First-principles data

According to DFT-r2SCAN, fcc palladium (remark: doubtful) has a density of electronic states g(E) within roughly 0.4 eV on either side of the Fermi level of 1.577 states/eV per atom.
At the PW91 level, the (100) surface of Al5P2As3 (space group Imm2) (7.9 Å film) shows an ionization potential (IP) of 5.56 eV.
According to MACE-MPA-0 (machine-learned potential), Cd2HfSnO6 (space group R3) has an atomic volume of 12.9 Å³ per atom.
At the PET-OMat-S+D3(BJ) (machine-learned potential) level, a neutral N vacancy (site 1 of 6) in InAl2N3 (space group Cm) (36-atom cell, from the pure elements) shows a formation energy of 2.30 eV.
According to MACE-MPA-0+D3(BJ) (machine-learned potential), ordered In0.5Ga0.5Se (space group P3m1) has a formation energy from the elements of -0.53 eV atom⁻¹.
At the DFT-PBEsol level, the (11-20) surface of wurtzite AlP (space group P63mc) (9.7 Å film) shows an ionization potential (IP) of 5.81 eV.
According to DFT-PBE, N-site C (site 2 of 4) in SiGe3N4O2 (space group P1) (1 in 12) has a total magnetization of the cell of 1 μB and a maximum local spin moment of 0.400 μB.
According to DFT (LDA), a (0 0 1)-oriented surface of MgTiO3 (magnesium titanium trioxide) (space group C2/m) (11.8 Å film) has a computed Eg of 2.28 eV. As measured, bulk MgTiO3 (R-3) has a band gap of 3.7 eV (298 K).
According to PBE+D3(BJ), Sc substituting for Sn (site 3 of 3) in Sn3TiS4Se4 (space group P3m1) (1 in 12) (remark: doubtful: the moment doesn't fit the electron count, so bands are partly filled on this k-mesh) has a computed energy separation between the highest filled and lowest empty states of 0.000 eV.
According to AM05, Se-site Bi (site 4 of 10) in Cd8Zn3HgS2Se10 (space group P1) (1 in 10) (remark: doubtful) has a total magnetization of the cell of 0.110 μB and a maximum local spin moment of 0.030 μB.
At the DFT-PBEsol level, the (311) surface of Au (space group Fm-3m) (8.6 Å film) shows a mean distance to the closest neighbouring atom of 2.800 Å, a slab thickness between the outermost nuclei of 7.089 Å and a shortest interatomic contact of 2.779 Å.
According to PET-MAD-S 1.6 (machine-learned potential), the (0 1 0) PdAuSn8 surface (space group C222) (5.8 Å film) has a γ_surf of 0.34 J m⁻².
At the DFT-PBE level, the (1 0 0) GeSc2Se2Te2 surface (space group Imm2) (5.6 Å film) shows an ionization potential (IP) of 4.73 eV.
At the DFT-PBEsol level, neutral antisite Si on the Sn sublattice in GeSi2C2Sn (space group P3m1) (24-atom cell, from the pure elements) shows a formation energy of -1.10 eV.
At the DFT-r2SCAN level, SrAgAs (space group P6_3/mmc) shows a formation energy from the elements of -0.93 eV atom⁻¹.
At the DFT-PBE level, GaAlN2 (space group Pmn21) shows a formation energy from the elements of -0.94 eV atom⁻¹.
According to HSE06@PBE, the (10-11) CaCd2Sb2 surface (space group P-3m1) (10.6 Å film) has a computed Eg of 1.05 eV.
At the DFT-PBEsol level, the (1 0 0) matlockite-type BaFI surface (space group P4/nmm) (6.9 Å film) shows a mean distance to the closest neighbouring atom of 2.883 Å, a slab thickness between the outermost nuclei of 4.935 Å and a shortest interatomic contact of 2.529 Å.
According to PET-OMAD-S+D3(BJ) (machine-learned potential), Pd4Te3SeS4 (space group P1) (remark: doubtful: it relaxed to a cell whose proportions differ from the given one's by over 8%) has an incompressibility of 58 GPa.
According to DFT-PBEsol, a neutral Ir vacancy in IrCoAl4 (space group P4/mmm) (24-atom cell, from the pure elements) has a formation energy of 3.00 eV.
According to DFT-PBEsol, the (0 1 0) CdHgZnTe3 surface (space group Cm) (4.6 Å film) has an electron affinity χ of 3.63 eV.
According to DFT-PBEsol, the (11-20) TiMoC surface (space group P3m1) (7.5 Å film) has a mean distance to the closest neighbouring atom of 2.044 Å, a slab thickness between the outermost nuclei of 5.919 Å and a shortest interatomic contact of 1.985 Å.
According to rev-vdW-DF2, an atomically thin sheet of SnSb2Te4 (space group R-3m) (2 layers) has an electron affinity χ of 4.51 eV.
At the HSE03 level, the (100) surface of YNbO4 (space group P21) (5.1 Å film) shows an ionization potential (IP) of 7.68 eV.
At the LAK level, the (100) surface of SnSiO4 (space group P-421m) (6.8 Å film) shows an electron affinity χ of 5.18 eV.
At the rev-vdW-DF2 level, HfSSe (space group P2/m) shows a conduction-band effective mass of 0.40 mₑ.
At the DFT-PBEsol level, the (0 1 0) CuAuTe surface (space group Cmcm) (4.4 Å film) shows a mean distance to the closest neighbouring atom of 2.542 Å, a slab thickness between the outermost nuclei of 3.666 Å and a shortest interatomic contact of 2.492 Å.
At the DFT-PBEsol level, the (10-11) Au4Ag surface (space group R-3m) (5.0 Å film) shows a density of electronic states g(E) within roughly 0.2 eV on either side of the Fermi level of 0.302 states/eV per atom.
According to HSE06@PBE, ordered Si0.5Ge0.5 (space group R-3m) has a computed Eg of 0.97 eV. In experiments on Si0.5Ge0.5 (alloy, amorphous), the optical gap is 1.45 eV (film, hydrogenated a-Si,Ge:H, about 50 at.% Ge, glow discharge, Tauc plot).
At the PET-OMAD-S (machine-learned potential) level, TaTi2Si3C6 (space group P3m1) shows an elastic stiffness coefficient c44 of 49.59 GPa and a Poisson's ratio νH in the Hill approximation of 0.307.
According to DFT-PBE, the (1 0 0) Ga3As2Sb surface (space group I-4m2) (8.2 Å film) has a computed Eg of 0.67 eV.
At the DFT-PBEsol level, the (10-11) surface of ilmenite CdTiO3 (space group R-3) (4.3 Å film) shows a γ_surf of 1.01 J m⁻².